Q: What does harmonic transition-state theory on optB88-vdW//rev-vdW-DF2 give for Ru(CH2CHCH2)2(a) → Ru(CH2CHCH2)(a) + CH2CHCH2(a) on the ruthenium (0001) surface (remark: the same calculation in rev-vdW-DF2 missed its lab check on barriers; close to its periodic image, so may depend on the cell's size)?
A: The lg(k_fwd/s⁻¹) at 200 °C is 9.0, the lg(k_fwd/s⁻¹) at 300 °C is 9.7, the lg(k_fwd/s⁻¹) at 400 °C is 10.2 and the lg(k_rev/s⁻¹) at 300 °C, site-normalised, unit coverages is 7.4.

Task: estimate the harmonic transition-state theory on rev-vdW-DF2 result for transfer of the cyclo-CCH2CH2CHCHCH2CH2CH ligand from the Ir adatom of Ir(cyclo-CCH2CH2CHCHCH2CH2CH)* to the Ir(100) surface (remark: this method missed its lab check on barriers; a much lower path may exist; an earlier saddle may be higher; further bonds break past the saddle).
Answer: lg(k_fwd/s⁻¹) at 200 °C 2.0, lg(k_fwd/s⁻¹) at 300 °C 3.9, lg(k_fwd/s⁻¹) at 400 °C 5.3 and lg(k_rev/s⁻¹) at 300 °C, site-normalised, unit coverages 7.6

Task: estimate the harmonic transition-state theory on r²SCAN+rVV10//rev-vdW-DF2 result for the reaction Rh(EtCp)(chd)* → Rh(EtCp)* + chd* on Rh(111) precovered with 10.2 H per nm² (1.57 nm² cell, chd: 1,3-cyclohexadiene) (remark: the same calculation in rev-vdW-DF2 missed its lab check on clean surfaces' barriers; the energy of spin polarization is rev-vdW-DF2's; DFT didn't follow the whole path; the slab's lower magnetic state isn't used; may be too fast, as any rise to the separated fragments isn't counted).
Answer: lg(k_fwd/s⁻¹) at 200 °C -10.7, lg(k_fwd/s⁻¹) at 300 °C -7.0, lg(k_fwd/s⁻¹) at 400 °C -4.4 and log10 of the reactive sticking coefficient at 300 °C, neglecting site blocking by the layer -10.3

Q: What does harmonic transition-state theory on rev-vdW-DF2 give for the reaction cyclo[CH2CH2CH2CH2CHCH]* → cyclo[CH2CH2CH2CHCHCH]* + H* on Si/Ti-terminated C54-TiSi2(131) (axes a < b < c) (remark: this method missed its lab check on barriers)?
A: The lg(k_fwd/s⁻¹) at 200 °C is 10.4, the lg(k_fwd/s⁻¹) at 300 °C is 10.9, the lg(k_fwd/s⁻¹) at 400 °C is 11.3, the lg(k_rev/s⁻¹) at 300 °C, site-normalised, unit coverages is 9.9 and the log10 of the reaction probability per gas-surface collision at 300 °C is 0.0.

Q: What does harmonic transition-state theory on optB88-vdW//rev-vdW-DF2 give for the dissociation of adsorbed CH3C(C)C(CH)CH3 into adsorbed CH3C(C)C(C)CH3 and H on the Al/Ru-terminated RuAl(110) surface (remark: the same calculation in rev-vdW-DF2 missed its lab check on barriers)?
A: The lg(k_fwd/s⁻¹) at 200 °C is 12.0, the lg(k_fwd/s⁻¹) at 300 °C is 12.2, the lg(k_fwd/s⁻¹) at 400 °C is 12.4 and the lg(k_rev/s⁻¹) at 300 °C, site-normalised, unit coverages is 8.8.

Task: estimate the harmonic transition-state theory on optB88-vdW//rev-vdW-DF2 result for the reaction Ni(cyclo[CCHCHCHCH])(Cp)* → Ni(Cp)* + cyclo[CCHCHCHCH]* on Ni/Si-terminated NiSi(010) (axes b < a < c) (remark: the same calculation in rev-vdW-DF2 missed its lab check on barriers; an adsorbate's ring lies on the surface, and has nearly left its metal; the surface itself rearranges; the barrier may be far too high, as the path may not begin at the reactant's lowest pose).
Answer: lg(k_fwd/s⁻¹) at 200 °C 8.5, lg(k_fwd/s⁻¹) at 300 °C 9.4 and lg(k_fwd/s⁻¹) at 400 °C 10.0

Task: estimate the harmonic transition-state theory on RPBE//rev-vdW-DF2 result for the reaction MoCp2Cl2* → Mo(cyclo[CCHCHCHCH])CpCl2* + H* on Mo(110) precovered with 14.3 Zn per nm² (1.75 nm² cell) (remark: the barrier may be too high, as the path starts above the reactants' lowest state; may be too fast, as any rise to the separated fragments isn't counted).
Answer: lg(k_fwd/s⁻¹) at 200 °C -2.9, lg(k_fwd/s⁻¹) at 300 °C -0.2, lg(k_fwd/s⁻¹) at 400 °C 1.7 and log10 of the reaction probability per gas-surface collision at 300 °C -17.6

Task: estimate the harmonic transition-state theory on r²SCAN+rVV10//rev-vdW-DF2 result for the reaction Hf(MeCp)2(CH3)* → Hf(MeCp)(CH3)* + (MeCp)* on Hf/N-terminated HfN(100) (remark: the same calculation in rev-vdW-DF2 missed its lab check on barriers; DFT didn't follow the whole path).
Answer: lg(k_fwd/s⁻¹) at 200 °C 5.8, lg(k_fwd/s⁻¹) at 300 °C 7.2, lg(k_fwd/s⁻¹) at 400 °C 8.2 and lg(k_rev/s⁻¹) at 300 °C, site-normalised, unit coverages -2.0

Q: What does harmonic transition-state theory on rev-vdW-DF2 give for the reaction Ni(CH2CHCH2)2* → Ni(CH2CHCH2)* + CH2CHCH2* on Al/Ni-terminated NiAl(110) precovered with 2.1 CH2CHCH2 per nm² (0.94 nm² cell) (remark: this method missed its lab check on clean surfaces' barriers; may be too fast, as any rise to the separated fragments isn't counted)?
A: The lg(k_fwd/s⁻¹) at 200 °C is 9.9, the lg(k_fwd/s⁻¹) at 300 °C is 10.6, the lg(k_fwd/s⁻¹) at 400 °C is 11.1 and the log10 of the reactive sticking coefficient at 300 °C, neglecting site blocking by the layer is -0.8.

Task: estimate the harmonic transition-state theory on optB88-vdW//rev-vdW-DF2 result for AlH3Br* → AlH3* + Br* on the Al-terminated D0₂₃ ZrAl3(110) surface (remark: the same calculation in rev-vdW-DF2 missed its lab check on barriers).
Answer: lg(k_fwd/s⁻¹) at 200 °C 11.5, lg(k_fwd/s⁻¹) at 300 °C 11.7, lg(k_fwd/s⁻¹) at 400 °C 11.8 and lg(k_rev/s⁻¹) at 300 °C, site-normalised, unit coverages 8.2

Task: estimate the harmonic transition-state theory on optB88-vdW//rev-vdW-DF2 result for AlH(CH3)2I(ads) → AlH(CH3)I(ads) + CH3(ads) on Al/Cu-terminated θ CuAl2(101) (remark: the same calculation in rev-vdW-DF2 missed its lab check on barriers; a bond is so stretched that an adsorbate may be little more than its pieces; the surface itself rearranges; the barrier may be far too high, as the path may not begin at the reactant's lowest pose).
Answer: lg(k_fwd/s⁻¹) at 200 °C 2.8, lg(k_fwd/s⁻¹) at 300 °C 4.4 and lg(k_fwd/s⁻¹) at 400 °C 5.5